DFT results

At the DFT (r2SCAN) level, ZnPd2SiO5 (P4/nmm) shows a volume of 11 Å^3/atom. According to r²SCAN+rVV10, TiRu2O7 (C2/c) has a volume of 10 Å^3/atom. According to DFT (r2SCAN), Y2MgO4 (P21/c) has a volume of 13 Å^3/atom. According to r²SCAN+U+rVV10, FePdSbO5 (P-1) has a volume of 11 Å^3/atom.